r2SCAN gives the (11-20) surface plane of intermetallic V3Ru3Ga2 (#160) (6.3 Å slab) a surface energy σ of 2.4 J/m². PBEsol gives the (110) surface plane of InGaSb2 (indium gallium antimonide) (#122) (8.9 Å slab) a surface energy σ of 0.5 J/m². PBEsol predicts that the (11-20) surface plane of Sr2YS3 (strontium yttrium sulfide) (#164) (8.1 Å slab) has a surface energy σ of 1.0 J/m². EAM (force field) predicts that the (110) surface of Heusler TiCo2Al (Fm-3m) (8.1 Å film) has a surface energy σ of 1.4 J/m². PET-OMat-S (machine-learned potential) gives the (010) surface plane of TiWNi2Si2 (titanium tungsten nickel silicide) (#11) (9.0 Å slab) a surface energy σ of 2.5 J/m². MACE-MPA-0 (machine-learned potential) gives the (100) surface plane of AgCd2AlO4 (silver cadmium aluminum oxide) (#121) (10.1 Å slab) a surface energy σ of 1.0 J/m². LDA gives the (001) surface plane of rocksalt CrN (#225) (4.1 Å slab) (remark: not the ground state; doubtful: it includes the strain energy of another functional's geometry) a surface energy σ of 1.0 J/m². PET-OMat-S (machine-learned potential) gives the (0001) surface of RhPt3Sb8 (R-3) (7.4 Å film) a surface energy σ of 0.9 J/m². PBEsol predicts that the (11-20) surface plane of intermetallic MgLaPdAg (#160) (7.0 Å slab) has a surface energy σ of 1.0 J/m². r2SCAN predicts that the (10-10) surface plane of intermetallic WRh3 (#194) (9.4 Å slab) has a surface energy σ of 2.6 J/m². HSE06 predicts that the (100) surface plane of intermetallic LaNiRhSn2 (#129) (4.4 Å slab) (remark: doubtful: it includes the strain energy of another functional's geometry) has a surface energy σ of 1.1 J/m². r2SCAN gives the (11-20) surface plane of Hf4Sb2AsP (#164) (7.6 Å slab) a surface energy σ of 1.5 J/m². PET-OMat-S+D3(BJ) (machine-learned potential) gives the (11-20) surface plane of GaBP2 (#156) (3.5 Å slab) a surface energy σ of 0.7 J/m². SevenNet-0 (machine-learned potential) gives the (100) surface plane of D022 NbAl3 (#139) (3.8 Å slab) a surface energy σ of 1.8 J/m². SevenNet-l3i5 (machine-learned potential) predicts that the (11-20) surface plane of GaAl2BP4 (#156) (7.4 Å slab) has a surface energy σ of 0.5 J/m². HSE06 predicts that the (110) surface plane of intermetallic Rh4Co5 (#139) (10.8 Å slab) (remark: doubtful: it includes the strain energy of another functional's geometry) has a surface energy σ of 1.8 J/m².